First-principles data

* tetragonal Ba₂ScO₃F in No. 107: DFT (r2SCAN) piezoelectric d coefficient for hydrostatic loading 5.3 pC/N, lowest eigenvalue of the piezoelectric strain tensor d_3jk (field along polar axis 3) -3.0 pC/N, largest shear component of the piezoelectric tensor dij 10.4 pC/N, maximum thickness-shear mode (TSM) coupling k² 3.4 %
* Ba(OH)Cl in P63mc: r2SCAN+rVV10 piezoelectric d coefficient for hydrostatic loading 0.2 pC/N, lowest eigenvalue of the piezoelectric strain tensor d_3jk (field along polar axis 3) -1.7 pC/N, largest shear component of the piezoelectric tensor dij 31.5 pC/N